crystal, space group, system, method, density of states N(E) averaged over approximately EF ± 0.4 eV [states/eV per atom]
Hf2RhAu3, P4mm, -, DFT-LDA, 0.461
Ba8Sr6Ir, R-3, "neutral C interstitial, 30-atom cell", rev-vdW-DF2, 1.217